Calculated properties

3R-niobium diselenide in R3m
functional: DFT (LDA)
density of states within about 0.2 eV of the Fermi level: 0.941 states/eV per atom
mean Fermi velocity: 2.441 10⁵ m/s

Fe5Sn in Cmmm, on the lattice of Fe5Ge
functional: DFT (r2SCAN)
density of states within about 0.2 eV of the Fermi level: 0.535 states/eV per atom
spin polarisation near the Fermi level: -42.15 %
largest spin moment on one atom: 2.757 μB

NaLi$_{2}$Se$_{2}$S$_{7}$ in Imm2
functional: r2SCAN+D3(BJ)-ATM
density of states within about 0.4 eV of the Fermi level: 0.182 states/eV per atom

Pb$_{5}$SSe$_{2}$Te$_{2}$ in I4mm
functional: DFT (r2SCAN)
calculated band gap: 0.77 eV

Bi2Te3-type diindium tritelluride, +1.2% [0001] uniaxial strain
functional: r2SCAN+D3(BJ)
density of states within about 0.2 eV of the Fermi level: 0.246 states/eV per atom
energy relative to the unstrained cell: 0.355 meV/atom
uniaxial stress, positive in tension: 0.295 GPa

ScZnGaSi in Pmmm
functional: DFT (LDA)
volume: 15.2 Å³/atom

Ta$_{2}$NiAl$_{3}$ in R$\bar{3}$m
functional: MACE-MPA-0 (machine-learned potential)
remark: without LO-TO splitting
top optical phonon: 482 cm-1

LaAgZn2 in R3m
functional: HSE12s
calculated band gap: 0.00 eV

BeZnPb$_{2}$As$_{4}$ in I$\bar{4}$
functional: MACE-MPA-0 (machine-learned potential)
energy of formation: -0.01 eV/atom

lanthanum diselenide in Pma2
functional: mBEEF
volume: 26.3 Å³/atom

ordered AlAs$_{0.25}$Sb$_{0.75}$ in P3m1
functional: GW (G0W0 from PBEsol)
calculated smallest direct gap: 0.941 eV

Pt3CuAl2 in P3m1, +3.6% biaxial strain in the (0001) plane, other dimensions held
functional: DFT (r2SCAN)
remark: without LO-TO splitting
top optical phonon: 359 cm-1

B$_{3}$Sb$_{2}$P in Cmc2$_{1}$
functional: PET-OMat-S+D3(BJ) (machine-learned potential)
energy of formation: 0.13 eV/atom

MgSnPAs in I2$_{1}$2$_{1}$2$_{1}$
functional: rMS-RPBEl
hole mass (harmonic mean over directions): 0.263 m_e

Ru$_{4}$C$_{2}$SSe in P$\bar{6}$m2
functional: DFT-PBEsol
volume: 12.6 Å³/atom

Pb2AuI7 in P-1
functional: DFT (LDA)
remark: doubtful
hole mass (harmonic mean over directions): 1.606 m_e

CaIn$_{4}$BiSb in Cm
functional: DFT-PBEsol
energy of formation: -0.22 eV/atom

BaMgAsCl in P4/nmm
functional: hybrid DFT (HSE06)
bulk modulus: 36 GPa

Zn$_{3}$AsI$_{3}$ in Pm
functional: PET-OMAD-S (machine-learned potential)
remark: without LO-TO splitting
top optical phonon: 286 cm-1

ordered Hg$_{0.25}$Mg$_{0.75}$Te in P$\bar{4}$3m
functional: DFT (r2SCAN)
energy of formation: -0.84 eV/atom

LaCuMnGe2 in I-4m2
functional: DFT-PBEsol
energy of formation: -0.50 eV/atom

LaIrSb in I4$_{1}$md
functional: MACE-MPA-0 (machine-learned potential)
volume: 25.7 Å³/atom

W$_{3}$Ti in Pm$\bar{3}$n
functional: DFT (LDA)
volume: 15.4 Å³/atom

Sc$_{4}$CS$_{3}$ in Cmmm
functional: DFT-PBEsol
volume: 16.0 Å³/atom